Simulation summary

bilayer of α-In2Se3-type Ga2Te3 (fourfold side down) midway between AbBcA BcCaB and AbBcA CaAbC stacking, stacking written from the bottom layer up, anion sites capitalized by rev-vdW-DF2 (remark: not checked against measurements; rough, as the gap is nearly or fully closed; a layer's own planes slip at some shifts, so it may keep its form only by symmetry; sensitive to the choice of valence shells) => stacking energy relative to AbBcA BcCaB 18.62 meV per unit cell, interlayer gap Δz between the interfacial atomic planes 3.295 Å